DFT results

| compound | space group | theory | result |
|---|---|---|---|
| NiCuGaAl | F-43m | r2SCAN meta-GGA | interband ε2 at 3 eV 12; interband ε2 at 5 eV 15 |
| Hf3Nb2Ga3 | P63/mcm | r2SCAN meta-GGA | interband ε2 at 0.5 eV 40; interband ε2 at 0.75 eV 29; interband ε2 at 1 eV 31; interband ε2 at 1.25 eV 31; interband ε2 at 1.5 eV 29; interband ε2 at 2 eV 25 |